At the r2SCAN-D4//ωB97X-D3(BJ) level, the reactant complex of the gas-phase ligand exchange Rh(CH2CHCH2)3 + Al(N(CH3)2)3 → Rh(CH2CHCH2)2(N(CH3)2) + Al(CH2CHCH2)(N(CH3)2)2 (singlet state) (remark: not checked against measurements) shows an enthalpy at 298 K relative to the separated reactants of -30.0 kJ/mol.